Simulation summary

Crystal, Space group, Method, Shear modulus [GPa], Young's modulus [GPa]
LiSr2Si3, "Fddd, No. 70", r2SCAN meta-GGA, 38, 90
Y2ScNi, "Pnma, No. 62", DFT (PBEsol), 22, 60